Computed values

Crystal & Symmetry & System & Functional & V/N [Å³ per atom] \\
\hline
Ti4RuPd & P4/mmm & - & HSE06 & 15 \\
La2Y2PSbBi2 & P2/m & - & r2SCAN & 32 \\
Mg4ZnO5 & I4/mmm & -1.2% biaxial strain in the (001) plane & r2SCAN & 9 \\
Zn2Al3GaO8 (zinc aluminum gallium oxide) & R-3m & - & r2SCAN & 10 \\
CdHgSTe & Pm & - & PBEsol & 29 \\
SrN6 (strontium nitride) & Fddd & - & SCAN+rVV10 & 15 \\
intermetallic Ti5Ir & Cmmm & - & PBEsol & 16 \\
CdHfO3 (cadmium hafnium oxide) & R-3 & +1.6% biaxial strain in the (10-10) plane & r2SCAN & 13 \\